DFT results

Crystal; Symmetry; Theory; Result
VTiZrN₃; P3m1, trigonal; rSCAN; DOS within ~0.2 eV of E_F 0.500 states/eV per atom
PdYGeSi; Cmcm, orthorhombic; PET-MAD-S 1.6 (machine-learned potential); volume 19 Å^3/atom